DFT results

A neutral indium-site vacancy (next to 3 P and 1 Sb) in ordered InP₀.₅Sb₀.₅ (space group P3m1, trigonal) (36-atom supercell, elemental reference states) was studied in PET-OMat-S (machine-learned potential), where its defect formation enthalpy ΔH_f equals 2.6 eV. Within PBEsol, a neutral sodium-site vacancy (8-fold site) in K₃Na₃B₂S₆ (space group P-1, triclinic) (28-atom supercell, elemental reference states) is found to have a defect formation enthalpy ΔH_f of 3.0 eV. Within PBEsol, a neutral carbon-site vacancy in Sc₃C₂F (space group P-3m1, trigonal) (24-atom supercell, elemental reference states) is found to have a defect formation enthalpy ΔH_f of 1.5 eV. Neutral interstitial helium in LuThAl₆ intermetallic (space group P-6m2, hexagonal) (24-atom supercell, elemental reference states) was studied in PBEsol, where its defect formation enthalpy ΔH_f equals 3.0 eV. Within LDA, a neutral H vacancy (site 1 of 2) in a sheet of MgH4ZnO4 (20-atom cell, from the pure elements) (remark: doubtful: it includes the strain energy of another functional's geometry) is found to have a defect formation enthalpy ΔH_f of 3.2 eV. Within PBE, a neutral indium-site vacancy (site 1 of 2) in indium gallium phosphide In₂GaP₃ (space group P3m1, trigonal) (24-atom supercell, elemental reference states) (remark: doubtful: it includes the strain energy of another functional's geometry) is found to have a defect formation enthalpy ΔH_f of 3.4 eV. Within PBEsol, a neutral Si-on-Sn antisite in SnSiO4 (space group Cmmm) (under -1.5% of biaxial strain in the (010) plane ({110} on the underlying tetragonal axes), 24-atom cell, from the pure elements) (remark: doubtful) is found to have a defect formation enthalpy ΔH_f of -3.3 eV. Within r2SCAN, a neutral Ge vacancy in beta-Ge3N4 (space group P63/m) (28-atom cell, Ge-rich) (remark: doubtful: it includes the strain energy of another functional's geometry) is found to have a defect formation enthalpy ΔH_f of 9.1 eV. Within r2SCAN, a neutral silicon-site vacancy (4-fold site) in lanthanum iridium silicide LaIrSi₃ (space group I4mm, tetragonal) (25-atom supercell, elemental reference states) (remark: doubtful: it includes the strain energy of another functional's geometry) is found to have a defect formation enthalpy ΔH_f of 2.1 eV. Neutral interstitial hydrogen in PtSSe (space group P-3m1, trigonal) (24-atom supercell, elemental reference states) was studied in LAK (remark: doubtful: it includes the strain energy of another functional's geometry), where its defect formation enthalpy ΔH_f equals 1.1 eV. A neutral Si vacancy in Si4GeC3 (space group P-43m) (32-atom cell, from the pure elements) was studied in LDA (remark: doubtful: it includes the strain energy of another functional's geometry), where its defect formation enthalpy ΔH_f equals 1.9 eV. Within PBE, a neutral selenium-site vacancy in Zn₃S₂Se (space group R3m, rhombohedral) (24-atom supercell, elemental reference states) (remark: doubtful: it includes the strain energy of another functional's geometry) is found to have a defect formation enthalpy ΔH_f of 2.8 eV.